Q: What does Stillinger-Weber (force field) give for HgSSe7Zn7 (space group Pm)?
A: The isotropic shear modulus μ (Hill approximation) is 28.74 GPa, the VRH-averaged elastic modulus E is 75.71 GPa, the max. Γ phonon freq. (computed cell) is 425.2 1/cm and the energy relative to the composition-weighted average of HgZn7S8 and HgZn7Se8 in their Pm forms is 3.054 meV/atom.

Task: estimate the PET-OMAD-S (machine-learned potential) result for Hg2INaS (space group P4/mmm).
Answer: isotropic shear modulus μ (Hill approximation) 7.23 GPa, VRH-averaged elastic modulus E 19.85 GPa and max. Γ phonon freq. (computed cell) 295.5 1/cm

Task: estimate the PBEsol result for Ba2WTeO8 (space group I-4).
Answer: isotropic shear modulus μ (Hill approximation) 24.46 GPa, VRH-averaged elastic modulus E 64.91 GPa, max. Γ phonon freq. (computed cell) 909.7 1/cm, energy relative to the composition-weighted average of BaWO4 and BaTeO4 in their I41/a forms 0.436 meV/atom, Hill-averaged Poisson ratio 0.327 and aggregate compressional wave velocity VP 3.989 km/s

Task: estimate the PET-OMat-S+D3(BJ) (machine-learned potential) result for ordered Ge1.5Si1.5N4 (space group P-6).
Answer: isotropic shear modulus μ (Hill approximation) 95.29 GPa, VRH-averaged elastic modulus E 247.1 GPa, elastic stiffness c11 335.6 GPa, elastic stiffness c12 157.2 GPa, elastic stiffness c13 95.44 GPa and elastic stiffness c33 456.0 GPa

Q: What does PET-OMat-S (machine-learned potential) give for A15 AlMo3?
A: The isotropic shear modulus μ (Hill approximation) is 96.69 GPa, the VRH-averaged elastic modulus E is 251.7 GPa, the elastic stiffness c11 is 342.8 GPa, the elastic stiffness c12 is 145.6 GPa, the elastic stiffness c44 is 95.42 GPa and the Hill-averaged Poisson ratio is 0.301.

Task: estimate the PBE+D3(BJ) result for BiSbSeTe2 (space group R3m).
Answer: isotropic shear modulus μ (Hill approximation) 25.37 GPa, VRH-averaged elastic modulus E 63.08 GPa, elastic stiffness c11 84.20 GPa, elastic stiffness c12 21.15 GPa, elastic stiffness c13 28.32 GPa and elastic stiffness c33 51.52 GPa

Q: What does PET-OMat-S (machine-learned potential) give for NPY2 (space group P4/mmm)?
A: The isotropic shear modulus μ (Hill approximation) is 72.30 GPa, the VRH-averaged elastic modulus E is 177.4 GPa, the energy relative to the composition-weighted average of YN and YP in their Fm-3m forms is 325.5 meV/atom, the Hill-averaged Poisson ratio is 0.227, the aggregate compressional wave velocity VP is 6.499 km/s and the transverse acoustic velocity vT in polycrystalline form is 3.862 km/s.

Task: estimate the r²SCAN+rVV10 result for half-Heusler yttrium platinum antimonide.
Answer: isotropic shear modulus μ (Hill approximation) 54.42 GPa, VRH-averaged elastic modulus E 140.4 GPa, elastic stiffness c11 183.4 GPa, elastic stiffness c12 75.45 GPa, elastic stiffness c44 54.71 GPa and Hill-averaged Poisson ratio 0.290

Q: What does PBE+D3(BJ) give for InGa3TeSe3 (space group P3m1) (remark: doubtful)?
A: The isotropic shear modulus μ (Hill approximation) is 14.02 GPa, the VRH-averaged elastic modulus E is 36.13 GPa, the elastic stiffness c11 is 66.15 GPa, the elastic stiffness c12 is 31.10 GPa, the elastic stiffness c13 is 10.53 GPa and the elastic stiffness c33 is 37.63 GPa.

Task: estimate the Stillinger-Weber (force field) result for Cd5S2Se2Te (space group Imm2).
Answer: isotropic shear modulus μ (Hill approximation) 31.28 GPa, VRH-averaged elastic modulus E 78.57 GPa, Hill-averaged Poisson ratio 0.256, aggregate compressional wave velocity VP 4.172 km/s, transverse acoustic velocity vT in polycrystalline form 2.389 km/s and θD^el 261.4 K

Task: estimate the MACE-MPA-0+D3(BJ) (machine-learned potential) result for Sn2AsPCl2 (space group Pm).
Answer: isotropic shear modulus μ (Hill approximation) 13.43 GPa, VRH-averaged elastic modulus E 34.41 GPa and Hill-averaged Poisson ratio 0.281

Task: estimate the MACE-MPA-0 (machine-learned potential) result for Sn2Ge3CSi4 (space group Cm).
Answer: isotropic shear modulus μ (Hill approximation) 28.68 GPa, VRH-averaged elastic modulus E 75.38 GPa, max. Γ phonon freq. (computed cell) 466.1 1/cm, Hill-averaged Poisson ratio 0.314, hardness (Vickers, empirical estimate) 4.330 GPa and aggregate compressional wave velocity VP 4.838 km/s

Task: estimate the MACE-MPA-0 (machine-learned potential) result for MoReS2Sb (space group Pm).
Answer: isotropic shear modulus μ (Hill approximation) 49.24 GPa, VRH-averaged elastic modulus E 122.8 GPa, max. Γ phonon freq. (computed cell) 375.4 1/cm, energy relative to the composition-weighted average of Mo2SbS2 and Re2SbS2 in their P21/m forms -13.09 meV/atom, Hill-averaged Poisson ratio 0.247 and aggregate compressional wave velocity VP 4.213 km/s

Task: estimate the PET-OMAD-S+D3(BJ) (machine-learned potential) result for YAgSe2 (space group P3m1).
Answer: isotropic shear modulus μ (Hill approximation) 14.83 GPa, VRH-averaged elastic modulus E 41.37 GPa, elastic stiffness c11 96.40 GPa, elastic stiffness c12 49.65 GPa, elastic stiffness c13 52.69 GPa and elastic stiffness c33 87.60 GPa

Task: estimate the PET-OMat-S (machine-learned potential) result for Al2GaB3N6 (space group Cm).
Answer: isotropic shear modulus μ (Hill approximation) 136.7 GPa, VRH-averaged elastic modulus E 343.9 GPa, max. Γ phonon freq. (computed cell) 1018 1/cm, energy relative to the composition-weighted average of GaBN2 and AlBN2 in their R3m forms -1.885 meV/atom, Hill-averaged Poisson ratio 0.258 and hardness (Vickers, empirical estimate) 20.64 GPa

Task: estimate the rigid-ion Morse (force field) result for ScAlO3 (space group R-3).
Answer: isotropic shear modulus μ (Hill approximation) 103.9 GPa, VRH-averaged elastic modulus E 272.1 GPa, elastic stiffness c11 406.4 GPa, elastic stiffness c12 158.6 GPa, elastic stiffness c13 152.0 GPa and elastic stiffness c33 400.0 GPa
As measured, ScAlO3 (perovskite, Pnma) has a shear modulus of 140 GPa (isotropic aggregate value).

Q: What does PET-OMat-S (machine-learned potential) give for As2FeKMn (space group Cmme)?
A: The isotropic shear modulus μ (Hill approximation) is 18.81 GPa and the VRH-averaged elastic modulus E is 45.53 GPa.

Q: What does PET-OMat-S+D3(BJ) (machine-learned potential) give for Te7Se5 (space group P1)?
A: The isotropic shear modulus μ (Hill approximation) is 13.93 GPa, the VRH-averaged elastic modulus E is 36.33 GPa, the max. Γ phonon freq. (computed cell) is 181.9 1/cm, the mixing energy relative to Te and Se in the P3121 structure is -3.360 meV/atom, the Hill-averaged Poisson ratio is 0.304 and the aggregate compressional wave velocity VP is 2.843 km/s.

Task: estimate the SevenNet-0 (machine-learned potential) result for Al2InO6Sc (space group R3).
Answer: isotropic shear modulus μ (Hill approximation) 86.48 GPa, VRH-averaged elastic modulus E 222.0 GPa, max. Γ phonon freq. (computed cell) 665.7 1/cm, energy relative to the composition-weighted average of ScAlO3 and InAlO3 in their R3c forms 6.534 meV/atom, Hill-averaged Poisson ratio 0.283 and aggregate compressional wave velocity VP 7.577 km/s

Task: estimate the PET-OMat-S (machine-learned potential) result for W2MoGeSi5 (space group Cm).
Answer: isotropic shear modulus μ (Hill approximation) 151.0 GPa and VRH-averaged elastic modulus E 362.8 GPa

Q: What does EAM (force field) give for Mo2Ta (space group Cmcm)?
A: The isotropic shear modulus μ (Hill approximation) is 100.5 GPa and the VRH-averaged elastic modulus E is 264.1 GPa.

Task: estimate the r²SCAN result for LiGaGe (space group F-43m).
Answer: isotropic shear modulus μ (Hill approximation) 42.95 GPa, VRH-averaged elastic modulus E 103.0 GPa, elastic stiffness c11 103.0 GPa, elastic stiffness c12 34.16 GPa, elastic stiffness c44 49.79 GPa and Hill-averaged Poisson ratio 0.199

Task: estimate the PET-OMAD-S (machine-learned potential) result for YScInN3 (space group I4mm).
Answer: isotropic shear modulus μ (Hill approximation) 104.7 GPa, VRH-averaged elastic modulus E 260.5 GPa, elastic stiffness c11 318.9 GPa, elastic stiffness c12 73.50 GPa, elastic stiffness c13 118.5 GPa and elastic stiffness c33 264.7 GPa

Q: What does MACE-MPA-0 (machine-learned potential) give for SrLaSn8 (space group Amm2)?
A: The isotropic shear modulus μ (Hill approximation) is 17.86 GPa, the VRH-averaged elastic modulus E is 47.04 GPa, the max. Γ phonon freq. (computed cell) is 140.3 1/cm, the energy relative to the composition-weighted average of SrSn4 and LaSn4 in their Cmcm forms is -0.521 meV/atom, the Hill-averaged Poisson ratio is 0.317 and the aggregate compressional wave velocity VP is 3.124 km/s.

Task: estimate the LDA result for ordered Al0.5Ga0.5Sb (space group P-4m2).
Answer: isotropic shear modulus μ (Hill approximation) 31.87 GPa, VRH-averaged elastic modulus E 80.40 GPa, energy relative to the composition-weighted average of GaSb and AlSb in their F-43m forms 4.133 meV/atom, Hill-averaged Poisson ratio 0.261, aggregate compressional wave velocity VP 4.460 km/s and transverse acoustic velocity vT in polycrystalline form 2.535 km/s

Task: estimate the PET-OMat-S (machine-learned potential) result for AsCoMn (space group Pmm2).
Answer: isotropic shear modulus μ (Hill approximation) 42.48 GPa and VRH-averaged elastic modulus E 114.4 GPa

Task: estimate the MACE-MPA-0 (machine-learned potential) result for AlCuO6Ti2 (space group R3).
Answer: isotropic shear modulus μ (Hill approximation) 74.97 GPa, VRH-averaged elastic modulus E 198.7 GPa, elastic stiffness c11 333.6 GPa, elastic stiffness c12 176.5 GPa, elastic stiffness c13 107.0 GPa and elastic stiffness c33 280.5 GPa

Q: What does MACE-MPA-0 (machine-learned potential) give for CdMgO6Sn2 (space group R3)?
A: The isotropic shear modulus μ (Hill approximation) is 56.49 GPa, the VRH-averaged elastic modulus E is 148.6 GPa, the elastic stiffness c11 is 258.4 GPa, the elastic stiffness c12 is 120.7 GPa, the elastic stiffness c13 is 75.39 GPa and the elastic stiffness c33 is 181.8 GPa.

Q: What does PET-OMat-S (machine-learned potential) give for Ge2HfSi6Zr3 (space group C2)?
A: The isotropic shear modulus μ (Hill approximation) is 80.49 GPa, the VRH-averaged elastic modulus E is 196.9 GPa, the max. Γ phonon freq. (computed cell) is 329.0 1/cm and the energy relative to the composition-weighted average of Hf2GeSi3 and Zr2GeSi3 in their C2 forms is -0.177 meV/atom.

Q: What does MACE-MPA-0 (machine-learned potential) give for LaNb2O8Y (space group C2)?
A: The isotropic shear modulus μ (Hill approximation) is 47.62 GPa, the VRH-averaged elastic modulus E is 126.2 GPa, the max. Γ phonon freq. (computed cell) is 766.6 1/cm, the Hill-averaged Poisson ratio is 0.325, the aggregate compressional wave velocity VP is 5.774 km/s and the transverse acoustic velocity vT in polycrystalline form is 2.938 km/s.

Task: estimate the PBEsol result for N2ScY (space group C2/m).
Answer: isotropic shear modulus μ (Hill approximation) 139.6 GPa and VRH-averaged elastic modulus E 334.9 GPa

Q: What does MACE-MPA-0 (machine-learned potential) give for Pb2S2SeSn (space group P3m1)?
A: The isotropic shear modulus μ (Hill approximation) is 19.49 GPa, the VRH-averaged elastic modulus E is 51.01 GPa, the elastic stiffness c11 is 72.41 GPa, the elastic stiffness c12 is 28.53 GPa, the elastic stiffness c13 is 35.27 GPa and the elastic stiffness c33 is 58.20 GPa.